[TM] Sr3ZrFe2O9 in P4/mmm, tetragonal: magnetization M = 0.5 μ_B/atom
[DFT-LDA] zinc-blende MgSe in F-43m, +1.5% biaxial strain in the (001) plane: V/N = 25 Å^3/atom
[r2SCAN meta-GGA] C4H7I2NS2 in Cc: computed minimum vertical band gap = 2.536 eV
[HSE06 hybrid DFT] IrCoCu2Al6 in P-3m1, trigonal, P-3m1 order with 0% unlike pairs (remark: doubtful: it includes the strain energy of another functional's geometry): formation energy = -0.5 eV atom⁻¹